{"formula": "6R-S2Ta", "case": "Ca_Ta defect (site 2 of 2), 1 in 8", "xc": "r2SCAN", "remark": "doubtful: it includes the strain energy of another functional's geometry", "substitution energy [eV]": 1.10}
{"formula": "PdTi2Zn", "sg": "F-43m, cubic", "case": "Mn_Ti defect (next to 4 Pd and 4 Ti), 1 in 16", "xc": "r2SCAN", "lattice constant a [Å]": 6.254, "average distance from the impurity site to the 8 nearest atoms [Å]": 2.679, "ΔV/V (per-atom volumes) [%]": -0.363}
{"formula": "HfS3SnTe", "sg": "Cm, monoclinic", "case": "V_Hf^× defect (4-fold site), 24-atom cell", "xc": "r2SCAN+D3(BJ)", "remark": "doubtful: the average over energy may be far from the value at the Fermi level itself, and can even change the other way", "DOS near E_F (about ±0.4 eV) [states/eV per atom]": 0.054}
{"formula": "Al4CoIr5", "case": "film with its surfaces parallel to the (110) planes, about 8 Å thick, with Rh for the outermost Co", "xc": "r2SCAN", "workfunction [eV]": 5.05}
{"formula": "AgCu4Zn5", "sg": "P4/mmm, tetragonal", "case": "(110) facet, 8.1 Å film", "xc": "r2SCAN", "remark": "doubtful", "DOS near E_F (about ±0.2 eV) [states/eV per atom]": 0.259}
{"formula": "Al4C6Ti3", "sg": "R-3m, rhombohedral", "case": "V_C^× defect (next to 3 Al and 3 Ti), 52-atom cell, from the pure elements", "xc": "HSE06", "remark": "doubtful: it includes the strain energy of another functional's geometry", "E_form [eV]": 0.61}
{"formula": "Ba5InSi2", "sg": "I4/mcm, tetragonal", "case": "V_Si^× defect, 32-atom cell", "xc": "MS1", "DOS near E_F (about ±0.4 eV) [states/eV per atom]": 0.755}
{"formula": "Hf2Pt", "sg": "Fd-3m, cubic", "case": "Sc_Hf defect (14-fold site), 1 in 16", "xc": "r2SCAN", "substitution energy [eV]": -0.39}
{"formula": "Ni2AgSn", "sg": "Ama2", "case": "(100) surface, 6.6 Å film", "xc": "PBEsol", "surface formation energy [J/m^2]": 1.13}
{"formula": "Ti4ZnGe7", "sg": "I-4m2", "xc": "r2SCAN", "DOS near E_F (about ±0.4 eV) [states/eV per atom]": 0.378}
{"formula": "MgCu2SiSe3Te", "sg": "Cm", "case": "(010) surface, 4.1 Å film", "xc": "r2SCAN+SOC", "IP [eV]": 5.62}
{"formula": "MnGaSn", "case": "(001) film, about 12 Å thick", "xc": "HSE06", "computed band gap [eV]": 0.00}